Computed values

Q: What does r2SCAN on r2SCAN+rVV10 geometries give for an S atom (in a molecule with no bond to the surface; bonded to H and C) of intact adsorbed PhSH on CH₃-terminated amorphous SiO₂ (4.1 Si-CH₃ nm⁻²) (at a coverage of 0.69/nm²) (remark: one small patch, and a learned potential made the glass)?
A: The Bader effective charge of sulfur in the ground state is 0.07 e, the q_Bader(S) with the core hole (hole charge included) is 0.00 e and the increase in the adsorbate's Bader electron population with the core hole (an overestimate of the charge transfer) is 0.07.